Calculated properties

r²SCAN+rVV10 gives the reaction O-Sn(NMe2)3* + O → O-Sn(NMe2)2(NMeCH2)* + OH (hydrogen abstraction by a radical; following O-H* + Sn(NMe2)4 → O-Sn(NMe2)3* + HNMe2; the grafted Sn is bonded to one O of the surface) on α-cristobalite SiO2(101) surface with a single-silanol density of 4.9 nm⁻² (1.63 nm² slab cell) (remark: not checked against measurements) a ΔE_rxn from the separated reactants to the separated products, at the most favourable site found of -0.71 eV. r²SCAN+rVV10 predicts that NH3 on pristine rutile-type TiO2(110) (0.87 intact molecules per nm²) has a net QTAIM charge of the adsorbate of 0.12 e and an E_vac(after adsorption) − E_vac(before adsorption) of -0.76 eV. LAK on r²SCAN geometries predicts that a Ga atom (bonded to 5 O and 1 H; to 4 O without the defect; 2.14 Å from the defect) at interstitial H (charge -1; as H on metal; nearest metals In at 1.8 Å, Ga at 2.1 Å, Ga at 2.6 Å, Ga at 2.8 Å and Ga at 2.8 Å) in amorphous InGaZnO4 (cooled at 3 K/ps) (remark: such values missed their lab check; a learned potential made the glass; usually not the lowest form at this charge; includes a lasting rearrangement of the glass) has a ⁷¹Ga quadrupolar coupling constant C_Q of 14.2 MHz. rev-vdW-DF2 gives the band of the antisymmetric C-H stretch of CH3 bonded to N (the higher in wavenumber of 2 such; 7 modes per cell) at the reacting site after the step Hf(NMe2)4 → Hf(NMe2)3* + NMe2* on bare ruthenium (0001) substrate (lateral cell size 1.0 nm²) (remark: such values missed their lab check in r2SCAN+rVV10; the product may have lower forms) an intensity-weighted average harmonic wavenumber of 2924 1/cm. r²SCAN+rVV10 predicts that polar orthorhombic (Pca21) Hf0.5Zr0.5O2 (epitaxial constraint: polar phase (001), biaxial strain -3%, orientation of lowest energy for this phase, 1 SQS, Hf16Zr16O64) has a volume per cation of 33.02 Å^3 and a mean biaxial stress (tension positive) of -4.9 GPa. DD-r²SCAN gives the fluorine-phosphorus pair (F_C–P_C) in 4H-SiC [P63mc] (lowest-energy structure taken separately for each charge) (remark: not checked against measurements) a (2+/+) thermodynamic transition level above the valence band edge of 2.54 eV, a d(ET − EV)/dp, +2/+1 level of 11 meV/GPa and a linear pressure coefficient of E_CBM − ε(+2/+1) of -8 meV/GPa. HISS predicts that the F dopant at the O site of amorphous In-Ga-O with cation ratio In:Ga = 3:1 (O site originally coordinated by four In atoms at 2.15, 2.16, 2.17 and 2.21 Å) (remark: a learned potential made the glass; not checked against measurements; one site in one model; in a larger cell the conduction band may take its electrons) has a (+/−) thermodynamic transition level below the conduction band edge of -0.49 eV. HSE06-D3(BJ)//r²SCAN+rVV10 gives an inhibitor layer of aniline (bound by aniline → aniline*) on amorphous HfO2 surface with 6.7 F atoms per nm² (lateral cell area: 1.19 nm²) (remark: r2SCAN+rVV10 missed its lab check on layers' densities and losses; one patch of a glass that a learned potential made; the slab has a lower form) a differential reaction energy per molecule between coverages of 0 and 0.8 nm⁻² of -1.63 eV, a differential reaction energy per molecule between coverages of 0.8 and 1.7 nm⁻² of -1.68 eV, a differential reaction energy per molecule between coverages of 1.7 and 2.5 nm⁻² of -1.54 eV, a differential reaction energy per molecule between coverages of 2.5 and 3.3 nm⁻² of -1.13 eV and a differential reaction energy per molecule between coverages of 3.3 and 4.2 nm⁻² of -0.45 eV.